1. BaHgAsH in #129, -0.5% biaxial strain in the (001) plane: PET-MAD-S 1.6 (machine-learned potential) elastic strain energy 0.134 meV per atom, ⟨σ∥⟩ (tension positive) -0.186 GPa
2. W4VRu in P4/mmm: SevenNet-0 (machine-learned potential) lowest zone-centre optic mode frequency (negative when imaginary) 62.29 cm^-1